Simulation summary

LaMgZn2Ge2 (#164); r2SCAN meta-GGA; magnitude of the Mg quadrupole coupling constant 1.68 MHz; highest Mg NQR frequency 0.504 MHz; EFG Vzz (Zn) 3.29 ×10²¹ V/m²; EFG asymmetry parameter η at the Zn site 0.00; magnitude of the Zn quadrupole coupling constant 9.70 MHz; highest Zn NQR frequency 2.91 MHz
GdRuO4 (#15); r2SCAN meta-GGA; magnitude of the Ru quadrupole coupling constant 42.7 MHz; highest Ru NQR frequency 11.8 MHz
NbVCrRu (P4mm); r2SCAN meta-GGA; magnitude of the V quadrupole coupling constant 1.34 MHz; highest V NQR frequency 0.288 MHz; EFG Vzz (Cr) 1.68 ×10²¹ V/m²; EFG asymmetry parameter η at the Cr site 0.00; magnitude of the Cr quadrupole coupling constant 6.11 MHz; highest Cr NQR frequency 3.05 MHz
TiNb2Zn (#123); r2SCAN meta-GGA; magnitude of the Nb quadrupole coupling constant 19.6 MHz; highest Nb NQR frequency 3.05 MHz; EFG Vzz (Zn) -1.34 ×10²¹ V/m²; EFG asymmetry parameter η at the Zn site 0.00; magnitude of the Zn quadrupole coupling constant 3.96 MHz; highest Zn NQR frequency 1.19 MHz
La3Ni2In3 (#189); r2SCAN meta-GGA; magnitude of the Ni quadrupole coupling constant 26.1 MHz; highest Ni NQR frequency 13.0 MHz; EFG Vzz (In) -10.3 ×10²¹ V/m²; EFG asymmetry parameter η at the In site 0.46; magnitude of the In quadrupole coupling constant 191 MHz; highest In NQR frequency 31.3 MHz
GdNbO4 (#13); r2SCAN meta-GGA; magnitude of the Nb quadrupole coupling constant 92.7 MHz; highest Nb NQR frequency 15.4 MHz
Pt5InGa (P4/mmm); r2SCAN meta-GGA; magnitude of the Ga quadrupole coupling constant 2.42 MHz; highest Ga NQR frequency 1.21 MHz
RbNaTiS3 (#63); r²SCAN+rVV10; magnitude of the Na quadrupole coupling constant 0.930 MHz; highest Na NQR frequency 0.516 MHz; EFG Vzz (Ti) 1.04 ×10²¹ V/m²; EFG asymmetry parameter η at the Ti site 0.55; magnitude of the Ti quadrupole coupling constant 6.23 MHz; highest Ti NQR frequency 1.29 MHz
HfTiZn2In (#38); r2SCAN meta-GGA; magnitude of the Ti quadrupole coupling constant 23.8 MHz; highest Ti NQR frequency 4.93 MHz; EFG Vzz (In) 9.63 ×10²¹ V/m²; EFG asymmetry parameter η at the In site 0.85; magnitude of the In quadrupole coupling constant 180 MHz; highest In NQR frequency 28.1 MHz
MgPd3B (#9); r2SCAN meta-GGA; magnitude of the B quadrupole coupling constant 0.598 MHz; highest B NQR frequency 0.306 MHz
CaTiO3 (#14); r2SCAN meta-GGA; magnitude of the Ti quadrupole coupling constant 40.6 MHz; highest Ti NQR frequency 8.67 MHz
ScNbGa (#129); r2SCAN meta-GGA; magnitude of the Nb quadrupole coupling constant 24.1 MHz; highest Nb NQR frequency 4.02 MHz; EFG Vzz (Ga) -3.50 ×10²¹ V/m²; EFG asymmetry parameter η at the Ga site 0.00; magnitude of the Ga quadrupole coupling constant 14.5 MHz; highest Ga NQR frequency 7.24 MHz